Simulation summary

Formula; Space group; Theory; Volume [Å³/atom]
yttrium gallium aluminum nitride (YGaAlN3); Imm2, #44; PBEsol; 11
scandium aluminum nitride (Sc3AlN4); Pm-3m, #221; PET-OMat-S (machine-learned potential); 11
TaNb3AsP3; Cm, #8; PET-OMat-S (machine-learned potential); 17
Sr2TiSnO6; I4/m; SevenNet-l3i5+D3(BJ) (machine-learned potential); 13